| compound | symmetry | system | functional | remark | result |
|---|---|---|---|---|---|
| low quartz (SiO₂) | - | Au replacing Si (Au_Si) | r²SCAN | this charge state isn't settled | d_min(Au–O), q = -3 2.05 angstrom; displacement of Au from the lattice site in charge state -3 0.72 angstrom |
| Cu2O | Pn-3m | Au on Cu's site | r²SCAN | - | d_min(Au–O), q = 0 2.05 angstrom; displacement of Au from the lattice site in charge state 0 0.01 angstrom |
| polar orthorhombic ZrO₂ | - | Au replacing Zr (Au_Zr) | DD-RSH-CAM | - | d_min(Au–O), q = +1 1.97 angstrom; displacement of Au from the lattice site in charge state +1 0.35 angstrom; d_min(Au–O), q = 0 1.99 angstrom; displacement of Au from the lattice site in charge state 0 0.29 angstrom; d_min(Au–O), q = -1 1.99 angstrom; displacement of Au from the lattice site in charge state -1 0.26 angstrom |
| monoclinic Ga₂O₃ | - | Au replacing Ga (Au_Ga), Wyckoff position 4i, 6-fold coordinated by O, average bond length 2.00 Å | HSE | - | d_min(Au–O), q = +2 1.98 angstrom; displacement of Au from the lattice site in charge state +2 0.07 angstrom; d_min(Au–O), q = +1 1.98 angstrom; displacement of Au from the lattice site in charge state +1 0.07 angstrom; d_min(Au–O), q = 0 1.98 angstrom; displacement of Au from the lattice site in charge state 0 0.06 angstrom |
| ZnInGaO₄ | No. 160 | Au replacing Ga (Au_Ga) | HSE | this charge state isn't settled | d_min(Au–O), q = 0 1.97 angstrom; displacement of Au from the lattice site in charge state 0 0.05 angstrom; d_min(Au–O), q = -1 2.07 angstrom; displacement of Au from the lattice site in charge state -1 0.09 angstrom |
| baddeleyite-type HfO₂ | - | Au at an interstitial site (Auᵢ) | DD-RSH-CAM | - | d_min(Au–O), q = +3 1.95 angstrom; d_min(Au–O), q = +2 2.07 angstrom; d_min(Au–O), q = +1 2.06 angstrom; d_min(Au–O), q = -1 2.20 angstrom |
| wurtzite ZnO | P63mc | interstitial Au | r²SCAN | - | d_min(Au–O), q = +1 2.00 angstrom |
| HfZrO₄ | No. 2 | Au replacing Zr (Au_Zr), alloy with ordered site occupancies | DD-RSH-CAM | - | d_min(Au–O), q = -3 2.05 angstrom; displacement of Au from the lattice site in charge state -3 0.93 angstrom |
| alpha-Al2O3 | R-3c | Au on Al's site | HSE | this charge state isn't settled | d_min(Au–O), q = -1 2.03 angstrom; displacement of Au from the lattice site in charge state -1 0.26 angstrom; d_min(Au–O), q = -2 2.07 angstrom; displacement of Au from the lattice site in charge state -2 0.68 angstrom; d_min(Au–O), q = -4 2.28 angstrom; displacement of Au from the lattice site in charge state -4 1.09 angstrom |